Computed values

| Compound | Symmetry | System | Functional | Remark | Result |
|---|---|---|---|---|---|
| IrAl | Pm-3m | N trapped at a vacancy of Al, N next to 3 Al and 2 Ir | r²SCAN | the real crystal is probably full of vacancies, unlike this ideal one | shortest N-Al interatomic distance 1.85 Å; shortest N-Ir interatomic distance 1.95 Å; distance from N to the nearest occupied ideal Ir lattice site 1.53 Å; separation between the nitrogen atom and the closest vacant aluminum lattice site 2.4 Å |
| aluminium | Fm-3m | Si_Al-N_i pair, cell with 108 lattice sites, defect–defect distance 3.34 Å, 2 bridging host atoms, N 4-fold coordinated to Al | r²SCAN | - | shortest N-Al interatomic distance 1.85 Å |
| interstitial N at the Σ3 (112)[1-10] symmetric tilt grain boundary in CsCl-type RuAl | - | 2.29 solute atoms/nm² | r²SCAN | - | d_min(N-Al) 1.97 Å; d_min(N-Ru) 1.99 Å; net atomic charge of the N solute from Bader analysis -1.63 e; change in grain boundary normal expansion with respect to the clean boundary 0.12 Å |
| N at the asymmetric 31° grain boundary (-5 -3 4)/(-3 2 1) in θ-CuAl2 | - | lowest-energy configuration from the search, coverage 3.63 nm⁻² | r²SCAN | the solute changed the boundary's structure | d_min(N-Al) 1.82 Å; average volume of the Voronoi polyhedra around the N solute atoms 10.6 Å^3 |
| N interstitial at the Σ5 (210)[001] symmetric tilt GB of CsCl-structured NiAl | - | 5.45 solute atoms/nm² | r²SCAN | the solute changed the boundary's structure | d_min(N-Al) 1.87 Å; d_min(N-Ni) 2.02 Å; net atomic charge of the N solute from Bader analysis -2.40 e; change in grain boundary normal expansion with respect to the clean boundary 0.17 Å |